Calculated properties

Calculations on La2RhGa8 (P4/mmm) with r²SCAN yield an occupation n_5d per La atom of 2.6, a mean energy of the filled lanthanum 5d states measured from the Fermi level of -2.60 eV, an occupation n_4f per La atom of 0.2, a mean energy of the filled lanthanum 4f states measured from the Fermi level of -1.47 eV, an occupation n_4d per Rh atom of 8.3 and a mean energy of the filled rhodium 4d states measured from the Fermi level of -2.90 eV.
Calculations on BaAs2S4 (Cc, No. 9) with r2SCAN+rVV10 yield an occupation n_5p per Ba atom of 6.0, a centre of gravity of the occupied Ba 5p states with respect to the top of the valence band of -12.26 eV, an occupation n_4s per As atom of 1.8, a centre of gravity of the occupied As 4s states with respect to the top of the valence band of -10.14 eV, an occupation n_4p per As atom of 2.7 and an occupation n_3p per S atom of 4.7.
With r²SCAN, we obtain for Sc2ON (C2/c, No. 15) an occupation n_3d per Sc atom of 1.5, a mean energy of the filled scandium 3d states measured from the Fermi level of -4.26 eV, an occupation n_2p per O atom of 5.0, a mean energy of the filled oxygen 2p states measured from the Fermi level of -6.86 eV, an occupation n_2p per N atom of 4.2 and a mean energy of the filled nitrogen 2p states measured from the Fermi level of -4.72 eV.
Calculations on LiPdCd (P3m1) with r²SCAN yield an occupation n_4d per Pd atom of 9.6, a mean energy of the filled palladium 4d states measured from the Fermi level of -2.70 eV, an occupation n_4d per Cd atom of 10 and a mean energy of the filled cadmium 4d states measured from the Fermi level of -9.07 eV.
With r2SCAN+rVV10, we obtain for Sr6Bi3O (strontium bismuth oxide) (Cmc2_1, No. 36) an occupation n_6s per Bi atom of 1.8, a mean energy of the filled bismuth 6s states measured from the Fermi level of -11.01 eV, an occupation n_6p per Bi atom of 4.9, a mean energy of the filled bismuth 6p states measured from the Fermi level of -2.43 eV, an occupation n_2p per O atom of 5.4 and a mean energy of the filled oxygen 2p states measured from the Fermi level of -4.54 eV.
With r²SCAN, we obtain for intermetallic ZrPd8Cu2 (C2/m, No. 12) an occupation n_4d per Zr atom of 2.7, a mean energy of the filled zirconium 4d states measured from the Fermi level of -3.22 eV, an occupation n_4d per Pd atom of 9.3, a mean energy of the filled palladium 4d states measured from the Fermi level of -2.70 eV, an occupation n_3d per Cu atom of 9.8 and a mean energy of the filled copper 3d states measured from the Fermi level of -2.09 eV.
With r²SCAN, we obtain for intermetallic RhIr2 (Immm, No. 71) an occupation n_4d per Rh atom of 8.2, a mean energy of the filled rhodium 4d states measured from the Fermi level of -3.38 eV, an occupation n_5d per Ir atom of 7.8 and a mean energy of the filled iridium 5d states measured from the Fermi level of -3.92 eV.
Calculations on Ti3CuGa2 (Cmmm) with r²SCAN yield an occupation n_3d per Ti atom of 2.9, a mean energy of the filled titanium 3d states measured from the Fermi level of -1.78 eV, an occupation n_3d per Cu atom of 9.6, a mean energy of the filled copper 3d states measured from the Fermi level of -3.34 eV, an occupation n_4s per Ga atom of 1.2 and a mean energy of the filled gallium 4s states measured from the Fermi level of -6.94 eV.
With r²SCAN, we obtain for Ba2NiCuP2 (P-6m2) an occupation n_3p per P atom of 4.5 and a mean energy of the filled phosphorus 3p states measured from the Fermi level of -2.66 eV.
With r2SCAN+rVV10, we obtain for CsLuP2Se7 (C2, No. 5) an occupation n_5p per Cs atom of 6.0, a centre of gravity of the occupied Cs 5p states with respect to the top of the valence band of -7.69 eV, an occupation n_5d per Lu atom of 1.8, an occupation n_4f per Lu atom of 14, a centre of gravity of the occupied Lu 4f states with respect to the top of the valence band of -4.08 eV and an occupation n_3p per P atom of 2.9.
With r²SCAN, we obtain for CuNb(PO4)2 (P2_1/m, No. 11) an occupation n_2p per O atom of 4.9 and a centre of gravity of the occupied O 2p states with respect to the top of the valence band of -6.13 eV.
Calculations on V6Mo3Ru (P21/m) with r²SCAN yield an occupation n_3d per V atom of 3.9, a mean energy of the filled vanadium 3d states measured from the Fermi level of -1.69 eV, an occupation n_4d per Mo atom of 5.4, a mean energy of the filled molybdenum 4d states measured from the Fermi level of -2.28 eV, an occupation n_4d per Ru atom of 7.3 and a mean energy of the filled ruthenium 4d states measured from the Fermi level of -3.15 eV.
Calculations on Ba3Sn4P6 (barium tin phosphide) (P2_1/m, No. 11) with r2SCAN+rVV10 yield an occupation n_5p per Ba atom of 6.0, a centre of gravity of the occupied Ba 5p states with respect to the top of the valence band of -13.43 eV, an occupation n_5s per Sn atom of 1.3, a centre of gravity of the occupied Sn 5s states with respect to the top of the valence band of -8.00 eV, an occupation n_5p per Sn atom of 2.4 and an occupation n_3p per P atom of 4.2.
With r²SCAN, we obtain for intermetallic Ca2Rh (Fm-3m, No. 225) an occupation n_4d per Rh atom of 9.2 and a mean energy of the filled rhodium 4d states measured from the Fermi level of -1.53 eV.
With r²SCAN, we obtain for EuPb3 (Pm-3m) an occupation n_6p per Pb atom of 2.3 and a mean energy of the filled lead 6p states measured from the Fermi level of -2.39 eV.
Calculations on Mg3CrN3 (magnesium chromium nitride) (P6_3/mmc, No. 194) with r²SCAN yield an occupation n_3d per Cr atom of 4.6, a centre of gravity of the occupied Cr 3d states with respect to the top of the valence band of -3.12 eV, an occupation n_2p per N atom of 4.6 and a centre of gravity of the occupied N 2p states with respect to the top of the valence band of -3.86 eV.
With r²SCAN, we obtain for Ce(IO3)3 (P2_1/c, No. 14) an occupation n_2p per O atom of 4.8 and a centre of gravity of the occupied O 2p states with respect to the top of the valence band of -5.02 eV.
Calculations on intermetallic Ba2In15Sn2 (R-3m, No. 166) with r²SCAN yield an occupation n_5s per Sn atom of 1.7, a mean energy of the filled tin 5s states measured from the Fermi level of -6.30 eV, an occupation n_5p per Sn atom of 2.3 and a mean energy of the filled tin 5p states measured from the Fermi level of -2.89 eV.
With r²SCAN, we obtain for intermetallic Dy4CrGa12 (Im-3m, No. 229) an occupation n_4p per Ga atom of 2.0 and a mean energy of the filled gallium 4p states measured from the Fermi level of -3.23 eV.
With r²SCAN, we obtain for La3Ag2In (P4/mmm) an occupation n_5s per In atom of 1.2, a mean energy of the filled indium 5s states measured from the Fermi level of -5.35 eV, an occupation n_5p per In atom of 2.0 and a mean energy of the filled indium 5p states measured from the Fermi level of -1.46 eV.
Calculations on Ga4Al2O9 (gallium aluminum oxide) (P-3c1, No. 165) with r²SCAN yield an occupation n_4s per Ga atom of 0.5, a centre of gravity of the occupied Ga 4s states with respect to the top of the valence band of -5.58 eV, an occupation n_4p per Ga atom of 0.7, a centre of gravity of the occupied Ga 4p states with respect to the top of the valence band of -3.51 eV, an occupation n_3p per Al atom of 0.6 and a centre of gravity of the occupied Al 3p states with respect to the top of the valence band of -3.44 eV.
Calculations on Mg2HfZn6 (Immm) with r²SCAN yield an occupation n_5d per Hf atom of 3.9, a mean energy of the filled hafnium 5d states measured from the Fermi level of -2.06 eV, an occupation n_3d per Zn atom of 10 and a mean energy of the filled zinc 3d states measured from the Fermi level of -7.64 eV.
Calculations on intermetallic La6AgAl (I4/mmm, No. 139) with r²SCAN yield an occupation n_5d per La atom of 2.3, a mean energy of the filled lanthanum 5d states measured from the Fermi level of -1.09 eV, an occupation n_4f per La atom of 0.1, a mean energy of the filled lanthanum 4f states measured from the Fermi level of -0.76 eV, an occupation n_4d per Ag atom of 9.7 and a mean energy of the filled silver 4d states measured from the Fermi level of -4.84 eV.
Calculations on intermetallic VNiPd6 (P4/mmm, No. 123) with r²SCAN yield an occupation n_3d per V atom of 3.6, a mean energy of the filled vanadium 3d states measured from the Fermi level of -2.08 eV, an occupation n_3d per Ni atom of 8.6, a mean energy of the filled nickel 3d states measured from the Fermi level of -2.41 eV, an occupation n_4d per Pd atom of 9.3 and a mean energy of the filled palladium 4d states measured from the Fermi level of -2.96 eV.
With r²SCAN, we obtain for intermetallic Sr3Zn3Ga8 (Immm, No. 71) an occupation n_3d per Zn atom of 10, a mean energy of the filled zinc 3d states measured from the Fermi level of -7.60 eV, an occupation n_4s per Ga atom of 1.2, a mean energy of the filled gallium 4s states measured from the Fermi level of -6.42 eV, an occupation n_4p per Ga atom of 2.5 and a mean energy of the filled gallium 4p states measured from the Fermi level of -3.03 eV.
Calculations on A-type Am2O3 with r²SCAN yield an occupation n_6d per Am atom of 1.2, a centre of gravity of the occupied Am 6d states with respect to the top of the valence band of -4.70 eV, an occupation n_5f per Am atom of 6.2, a centre of gravity of the occupied Am 5f states with respect to the top of the valence band of -1.11 eV, an occupation n_2p per O atom of 4.7 and a centre of gravity of the occupied O 2p states with respect to the top of the valence band of -4.20 eV.
With r²SCAN, we obtain for KC2O2N7 (P21/c) an occupation n_2p per N atom of 3.1 and a centre of gravity of the occupied N 2p states with respect to the top of the valence band of -4.81 eV.
With r²SCAN, we obtain for InAlO3 (indium aluminum oxide) (R-3, No. 148) an occupation n_2p per O atom of 5.0 and a centre of gravity of the occupied O 2p states with respect to the top of the valence band of -2.08 eV.
Calculations on intermetallic NbCo2Ni (R-3m, No. 166) with r²SCAN yield an occupation n_4d per Nb atom of 4.4, a mean energy of the filled niobium 4d states measured from the Fermi level of -3.32 eV, an occupation n_3d per Co atom of 7.9, a mean energy of the filled cobalt 3d states measured from the Fermi level of -2.14 eV, an occupation n_3d per Ni atom of 8.8 and a mean energy of the filled nickel 3d states measured from the Fermi level of -2.37 eV.
With r2SCAN+rVV10, we obtain for C24H16Cu4N30 (P-1, No. 2) an occupation n_3d per Cu atom of 9.3, a centre of gravity of the occupied Cu 3d states with respect to the top of the valence band of -2.66 eV, an occupation n_2p per C atom of 2.5, a centre of gravity of the occupied C 2p states with respect to the top of the valence band of -5.97 eV, an occupation n_2p per N atom of 3.2 and a centre of gravity of the occupied N 2p states with respect to the top of the valence band of -5.23 eV.
With r²SCAN, we obtain for AgF (silver fluoride) (P-6m2, No. 187) an occupation n_4d per Ag atom of 9.9, a centre of gravity of the occupied Ag 4d states with respect to the top of the valence band of -1.39 eV, an occupation n_2p per F atom of 5.7 and a centre of gravity of the occupied F 2p states with respect to the top of the valence band of -3.73 eV.
With r²SCAN, we obtain for SrZnOS (P212121) an occupation n_3d per Zn atom of 9.9, a centre of gravity of the occupied Zn 3d states with respect to the top of the valence band of -5.47 eV, an occupation n_2p per O atom of 5.4, a centre of gravity of the occupied O 2p states with respect to the top of the valence band of -2.16 eV, an occupation n_3p per S atom of 5.3 and a centre of gravity of the occupied S 3p states with respect to the top of the valence band of -1.52 eV.